crystal; symmetry; case; method; remark; result
calcium gallate; P2₁/c; -; Boltzmann equation in r2SCAN; -; "share of the lattice thermal conductivity that is tunnelling between modes at 300 K by the Boltzmann equation in r2SCAN 31.79 %; mean width of the phonons, as a share of their frequency, at 300 K by the Boltzmann equation in r2SCAN 2.64 %"
MoYN₂; P1̄; -; DFT-r2SCAN; -; volume 11.9 Å³/atom
Bi₂Ca₃Ge₃O₁₂; Ia3̄d; temperature: 300; Boltzmann equation in PBEsol; -; "mean lattice thermal conductivity at 300 K by the Boltzmann equation in PBEsol 1.45 W/(m K); lattice thermal conductivity in its worst direction at 300 K by the Boltzmann equation in PBEsol 1.45 W/(m K); ratio of the best direction's lattice thermal conductivity to the worst's at 300 K by the Boltzmann equation in PBEsol 1.00; mean width of the phonons, as a share of their frequency, at 300 K by the Boltzmann equation in PBEsol 4.94 %; share of the lattice thermal conductivity that is tunnelling between modes at 300 K by the Boltzmann equation in PBEsol 53.57 %"
BeHgSi₂N₄(102); I4̄; -; DFT-r2SCAN; -; surface energy 1.71 J/m2
V₃Ti₄(101̄); P2₁/m; -; DFT-r2SCAN; -; surface energy 2.15 J/m2
Cs₄P₂Se₉; C2/c; -; r2SCAN+rVV10; -; "shear modulus 7 GPa; Young's modulus 18 GPa"
CsNdZnTe3; Cmcm; -; DFT-r2SCAN; 4f moments left out; net magnetic moment 0.00 μB/atom
WMg₂O₅; Cmcm; -; DFT-HSE06; -; "theoretical least direct gap 4.29 eV; theoretical band gap with spin-orbit coupling 3.88 eV"
Ca₂Ge₃O₈; C2/m; -; r2SCAN+U; -; bulk modulus 148 GPa
Ag₃PTe₂S₂; Pmn2₁; -; DFT-r2SCAN; -; formation energy -0.09 eV/atom
GdIr; Cmcm; (110) surface; DFT-r2SCAN; -; surface energy 1.38 J/m2
Ir₂EuP₂; P3₂21; -; DFT-r2SCAN; -; net magnetic moment 0.00 μB/atom